First-principles data

## Y₅GaSe₄ (space group I4/m, No. 87)
PBEsol results
atomic volume: 23.5 Å3/atom